Computed values

Calculations on a free pair of neutral yttrium and cesium atoms (lowest electronic state found, head-on collision, by centre-of-mass energy) with scalar-relativistic LDA (remark: not checked against measurements) yield a distance of closest approach (at 1 eV) of 2.433 Å, a distance of closest approach (at 3 eV) of 2.220 Å, a distance of closest approach (at 10 eV) of 1.925 Å, a distance of closest approach (at 30 eV) of 1.619 Å, a distance of closest approach (at 100 eV) of 1.277 Å and a distance of closest approach (at 300 eV) of 0.975 Å.
Calculations on O-site F in amorphous In-Ga mixed oxide ([In]:[Ga] = 3:1) with HISS (remark: a learned potential made the glass; not checked against measurements) yield a standard deviation over sites of the reaction energy of filling the O vacancy (from ½F2, charge +2 when empty and +1 when filled, Fermi level at the conduction band minimum) of 0.45 eV.
With HSE06, we obtain for F on N's site in a stack of monoclinic HfO2(010) between TiN(001) electrodes with 3.7 more O per nm² (in the electrode's outer plane at interface 1, at a site bonded to 5 Ti, 9.4×10¹³ per cm²) (remark: one site in one model; not checked against measurements) a formation energy at the electrode's Fermi level (against F2 molecules and N2 molecules) of -1.98 eV.
Calculations on Hf₀.₅Zr₀.₅O₂ in the polar orthorhombic Pca2_1 structure with Sc replacing 6.25% of the cations and O vacancies on 1.56% (compensating) and 1.56% (uncompensated) of the O sites (stress-free, one quasi-random Hf15Zr15Sc2O62 cell, uniform polarization reversal with oxygen crossing the cation planes, through Pbcm) with PBEsol (remark: not checked against measurements) yield a switching barrier of 147.2 meV per formula unit, an energy of the reversed state relative to the start, with the dopants left in place of 7.4 meV per formula unit and a spontaneous polarization (half the charge switched along c) of 66.2 μC/cm².
Calculations on an O atom (bonded to 1 Ga and 2 Zn; 3.70 Å from the defect) at an O vacancy holding one H (charge -1; as H on metal; the missing O was bonded to 1 In and 2 Ga; nearest metals Ga at 1.6 Å, In at 1.6 Å, Ga at 2.2 Å, In at 3.1 Å and Ga at 3.6 Å) in amorphous InGaZnO4 (cooled at 3 K/ps) with r2SCAN (remark: not checked against measurements; a learned potential made the glass; metals trap two of the electrons, and in HSE06 such forms are almost never as stable as charge +1; without the cell's charged background, about 0.2 eV higher per unit of positive charge; with the core hole its sign may differ) yield an initial-state O 1s binding-energy shift (relative to its element's mean in the defect-free film) of -0.04 eV and an initial-state O 1s binding-energy shift (relative to the same atom without the defect) of -0.11 eV.
Calculations on a K-on-Ga substitution in ZB gallium arsenide (charge -2, K relaxed off the site) with PBEsol (partly with r²SCAN force constants) + T-matrix (remark: not checked against measurements; the defect's scattering is probably a little low; a weak resonance can come from the cell's size; from a small supercell, whose images affect the defect strongly; rough, as an atom is too loosely held to be harmonic) yield a resonant phonon-scattering frequency of 1.0 THz.
With RPBE//r²SCAN+rVV10, we obtain for the reaction H2O(g) → OH* + H* (dissociative adsorption; OH goes to the Si atom and H to the C atom) at an atom of a step's edge and the lower terrace's nearest (bare Si and bare C) on stepped 4H-SiC(0001̄) surface with bilayer steps, H-terminated except at the reaction site (2.62 nm² cell) (remark: not checked against measurements) a reaction energy (from the separated reactants to the product) of -3.81 eV.
With RPBE//rev-vdW-DF2, we obtain for the reaction HfBr3* → HfBr2* + Br* on Hf/N-terminated HfN(100) (remark: this method puts whole depositions too far uphill; the program warned about an electronic state) a reaction energy (each species adsorbed separately) of -0.30 eV.
With transition-state theory on optB88-vdW//r²SCAN+rVV10 (no better than guessing on published processes), we obtain for the initial uptake of bis(ethylcyclopentadienyl)ruthenium after the inhibitor diethyl disulfide (100 Pa; a layer with a one-molecule gap in each cell wherever it stays) on bare Ru(0001) surface versus an amorphous Si₃N₄ surface with 4.3 NH₂ per nm² and 4.3 NH per nm² (precursor at 10 Pa) (remark: r2SCAN+rVV10 missed its lab check on sticking probabilities; first steps on ideal surfaces, not a film's selectivity; one patch of a glass that a learned potential made; the slab has a lower form; this approach missed its lab check on selectivity; uptake on Ru(0001) is rough; uptake on Si3N4 is rough) a log10 of the uptake rate on Ru(0001) over that on Si3N4 (150 °C) of 20.4, a log10 of the uptake rate on Ru(0001) over that on Si3N4 (250 °C) of 17.5 and a log10 of the uptake rate on Ru(0001) over that on Si3N4 (350 °C) of 15.5.
Calculations on RuO₄ adsorbed at the bare (100) face of cubic TaN, distorted (coverage 0.65 per nm², intact) with rev-vdW-DF2 (remark: partly dissociated, with a bond stretched by over 18%; the thin slab distorts; the surface is metastable, as it has a lower form; a bond of the surface opens) yield a shortest bond from adsorbate O to surface Ta of 1.82 Å.
With r²SCAN+rVV10, we obtain for methoxo(methyl)bis(methylcyclopentadienyl)hafnium adsorbed on a full inhibitor layer of trimethoxy(propyl)silane (bound by Si(nPr)(OMe)3 → SiC5H13O2* + CH2O* + ½ H2; 2.0 per nm²) on clean W(110) (1.48 nm² cell) a shortest distance from the molecule's C to an inhibitor's H of 2.64 Å, a height of the precursor's Hf above the undisturbed layer's top heavy atom of 0.9 Å and a net Bader charge of the adsorbed molecule of 0.02 e.
With r2SCAN, we obtain for nickel monosilicide (Pnma) (MnP-type structure, axes b < a < c, in compression along [001], other stresses relaxed) (remark: not well converged with the k-mesh, so an early peak may not be real) a true compressive stress (at 0.8% compressive strain) of 1.30 GPa, a true compressive stress (at 2% compressive strain) of 3.23 GPa, a true compressive stress (at 4% compressive strain) of 5.83 GPa, a true compressive stress (at 6% compressive strain) of 8.71 GPa, a true compressive stress (at 8% compressive strain) of 9.94 GPa and a true compressive stress (at 9% compressive strain) of 9.72 GPa.
With rev-vdW-DF2//r²SCAN+rVV10, we obtain for the reaction [S]* + Ru(EtCp)2 → EtCp* + [S]Ru(EtCp) (Ru(EtCp)2 = bis(ethylcyclopentadienyl)ruthenium) at a full inhibitor layer of benzenethiol (bound by PhSH → C6H5* + S* + ½ H2; 1.9 per nm²) on bare Ru(0001) (1.57 nm² cell) (remark: not checked against measurements; from a constrained structure, not a true saddle) a transition-state energy (relative to the separated reactants) of 1.99 eV and an activation barrier (from the adsorbed state) of 2.76 eV.
Calculations on the reaction Al(C2H5)* → Al* + C2H5* on Al-terminated γ-TiAl(110) with rev-vdW-DF2 (remark: this method puts whole depositions too far uphill) yield a reaction energy (each species adsorbed separately) of 1.05 eV.
With r²SCAN+rVV10, we obtain for a C atom (bonded to 3 H and N; one of 2 alike) of intact adsorbed SiMe3(NMe2) on bare Si(100), with buckled dimers (p(2×2)) (coverage 0.85 per nm²) a bond length C-H of 1.09 Å, a bond length C-N of 1.50 Å and a height above the adsorbate-free surface's top heavy atom of 2.3 Å.
Calculations on interstitial As in zinc-blende CdS (F-43m) (with the pure elements as reservoirs) with rev-vdW-DF2 with HSE06 band edges (remark: a lower state may be missing; not checked against measurements) yield a formation energy with Fermi level in mid gap of 2.34 eV and a most stable charge with Fermi level in mid gap of 1 e.
With RPBE on rescaled r²SCAN geometries, we obtain for the C-C pair (interstitial C) in Mo (Im-3m) (108-site supercell) (remark: not checked against measurements; the interaction reaches far, so further shells and periodic images may matter) a binding energy (of the most stable configuration found, positive if they attract) of 0.326 eV.
Calculations on the O atom (of those within 4 Å) whose 1s level changes most at an O vacancy (charge +2) in amorphous mixed oxide of indium, gallium and zinc in the atomic proportions 1:3:6 with LAK on r²SCAN geometries (remark: such values missed their lab check; a learned potential made the glass; some sites aren't minima in HSE06; some sites include a lasting rearrangement of the glass) yield a size of the quadrupole coupling C_Q of ¹⁷O (mean over 17 sites) of 3.58 MHz, a size of the quadrupole coupling C_Q of ¹⁷O (lowest of 17 sites) of 1.48 MHz, a size of the quadrupole coupling C_Q of ¹⁷O (highest of 17 sites) of 5.88 MHz, a scatter (1σ) of the size of the quadrupole coupling C_Q of ¹⁷O (over 17 sites) of 1.25 MHz, a size of the quadrupole coupling C_Q of ¹⁷O (mean over the 3 sites where it's bonded to 2 Ga and 1 Zn) of 4.59 MHz and a size of the quadrupole coupling C_Q of ¹⁷O (mean over the 3 sites where it's bonded to 1 In, 1 Ga and 1 Zn) of 4.66 MHz.
Calculations on the Langmuir–Hinshelwood step acac(a) + H₂O(a) → Hacac(a) + OH(a) over Rh(111) (Hacac: acetylacetone (enol), acac: acetylacetonate) with rev-vdW-DF2 (remark: the saddle is mainly another motion than the bond's breaking) yield a O-H distance in the transition state (breaking bond) of 1.45 Å, a O-H distance in the transition state (forming bond) of 1.05 Å, a magnitude of the transition state's imaginary frequency (rigid slab) of 74 cm-1, a net Bader charge on the adsorbate in the transition state of -0.81 e and a zero-point correction to the forward barrier of 0.00 eV.
With r²SCAN on r²SCAN+rVV10 geometries, we obtain for a vacuum-separated HfO₂ (011) slab containing 8 cation layers and constructed from the monoclinic structure (space group P21/c) (with 3 HCl taken up on each face per 37 Å² cell) (remark: not checked against measurements) a surface energy (mean of both faces, relative to the crystal and free HCl at 0 K) of -0.2 J/m2, an energy relative to the bulk monoclinic (P21/c) phase and free HCl at 0 K of -67.5 meV per cation and an energy change from the bare film (per HCl taken up, negative if favorable) of -1.538 eV.
Calculations on pyridine adsorbed on bare β-Mo2N(001) (coverage 0.69 per nm², intact) with r²SCAN+rVV10 (remark: the surface is metastable, as it has a lower form) yield a deformation energy of the surface of 0.75 eV, a deformation energy of the adsorbate of 1.60 eV, an interaction energy of the deformed adsorbate and surface of -5.40 eV and a nonlocal dispersion term of the adsorption energy of -0.63 eV.
Calculations on [Ni(H₂O)₆]²⁺ + C₆H₅N₃ ⇌ [Ni(C₆H₅N₃)(H₂O)₅]²⁺ + H₂O in water (ligand, in any protonation state: benzotriazole) with PBE0-D3(BJ)/SMD//B3LYP-D4 with 12 explicit outer waters (remark: the same calculation in ωB97M-V/SMD missed its lab check; the method's mean absolute error on like measurements is 2.2 log units) yield a log10 of the binding constant at 25 °C of 2.0.
With transition-state theory on ωB97M-V, we obtain for the gas-phase reaction TiH4 + H2S → TiH3(SH) + H2 (remark: not checked against measurements; the reactants first form a complex; a lower saddle may have been missed; the barrier from the reactants' complex may be much higher) a log10 of the rate per molecule in s⁻¹ under 100 Pa of the co-reactant (200 °C) of 6.9, a log10 of the rate per molecule in s⁻¹ under 100 Pa of the co-reactant (300 °C) of 6.5 and a log10 of the rate per molecule in s⁻¹ under 100 Pa of the co-reactant (400 °C) of 6.2.
With LAK on r²SCAN geometries, we obtain for an In atom (bonded to 4 O; 2.20 Å from the defect) at an O vacancy (charge +2; the missing O was bonded to 2 In and 2 Zn; nearest metals In at 2.2 Å, Zn at 2.2 Å, Zn at 2.2 Å, In at 2.3 Å and Zn at 3.6 Å) in amorphous In-Ga-Zn oxide (In:Ga:Zn = 5:1:6) (remark: such values missed their lab check, which had only other elements; a learned potential made the glass; includes a lasting rearrangement of the glass) a quadrupole coupling C_Q of ¹¹⁵In of -317 MHz.
With HSE06, we obtain for a Ti monovacancy in rutile titanium dioxide (charge 0, spin 1, about C1 symmetry, nucleus: Ti with 6 O at 1.75 to 2.41 Å, 3.12 Å from the atom with the most spin) (remark: the state is in doubt) a principal ⁴⁷Ti hyperfine value (smallest in size) of 0.25 MHz, a principal ⁴⁷Ti hyperfine value (middle in size) of 0.30 MHz, a principal ⁴⁷Ti hyperfine value (largest in size) of -1.68 MHz and a core-polarization part of the isotropic ⁴⁷Ti hyperfine coupling of 0.07 MHz.
With LAK on r²SCAN geometries, we obtain for an O atom (bonded to 1 In, 1 Ga and 1 Zn; 3.06 Å from the defect) at an O vacancy (charge +2; the missing O was bonded to 2 In and 2 Zn; nearest metals Zn at 2.2 Å, Zn at 2.7 Å, In at 2.9 Å, Ga at 3.1 Å and Ga at 3.1 Å) in amorphous In-Ga-Zn oxide (In:Ga:Zn = 3:1:1) (remark: such values missed their lab check; a learned potential made the glass) a quadrupole coupling C_Q of ¹⁷O of 4.45 MHz.
Calculations on the reaction Ir(acac)* → Ir(CH3C(O)CC(CH3)O)* + H* on Ir(111) (acac: acetylacetonate) with harmonic transition-state theory on r²SCAN+rVV10//rev-vdW-DF2 (remark: the same calculation in rev-vdW-DF2 missed its lab check on barriers) yield a log10 of the forward rate constant in s⁻¹ (200 °C) of 4.9, a log10 of the forward rate constant in s⁻¹ (300 °C) of 6.4, a log10 of the forward rate constant in s⁻¹ (400 °C) of 7.5 and a log10 of the backward rate constant in s⁻¹ (300 °C, per site at unit coverages) of 3.3.
With r²SCAN ΔSCF on HSE06 geometries, we obtain for the mean line of the regular Hf atoms inside the amorphous HfO2 in a stack of HfO₂ on the In-terminated InAs(001) surface (remark: one small model of the interface) a difference of the Hf 4f binding energy from that of gaseous HfF4 (the solid's counted from the valence band maximum of InAs, and the gas's from the vacuum level) of -9.11 eV.
With r²SCAN+rVV10, we obtain for H₂S adsorbed at the bare (0001) face of α-Al₂O₃ (coverage 0.73 per nm², reacted: split into SH (on Al) and H (on O), 1 S-H bond opened) (remark: not checked against measurements; other products may be lower) a reactive adsorption energy from the gas (negative if exothermic) of -1.61 eV.
With ωB97X-D3(BJ), we obtain for gaseous CH2OMe⁻ (singlet, rearranged, anion of: methoxymethyl radical) a zero-point energy of 1.765 eV, a lowest harmonic wavenumber of 277 cm-1 and a highest harmonic wavenumber of 3084 cm-1.
With LAK on r²SCAN geometries, we obtain for a Zn atom (neighbours O at 1.90, 1.90 and 1.90 Å; H at 1.82 Å; nearest metal Zn at 3.02 Å; 1.82 Å from the defect) at interstitial H (charge 0; as H on metal; nearest metals Zn at 1.7 Å, Zn at 1.8 Å, In at 2.9 Å, In at 3.3 Å and In at 3.5 Å) in amorphous mixed oxide of indium, gallium and zinc in the atomic proportions 2:1:2 (remark: a learned potential made the glass; the structure isn't a minimum in HSE06; this form is never the stable one in HSE06) a net s spin on the atom (in its PAW sphere) of -0.005 electrons, a net p spin on the atom (in its PAW sphere) of 0.013 electrons and a net d spin on the atom (in its PAW sphere) of 0.042 electrons.
With r²SCAN-D4//ωB97X-D3(BJ), we obtain for gaseous Ru(chd)(CO)2 (name: dicarbonyl(1,3-cyclohexadiene)ruthenium) (remark: not checked against measurements) a vertical ionization energy of 7.90 eV, an adiabatic ionization energy of 6.98 eV, a vertical electron affinity of 0.99 eV, an adiabatic electron affinity of 1.34 eV and an anion vertical detachment energy of 1.49 eV.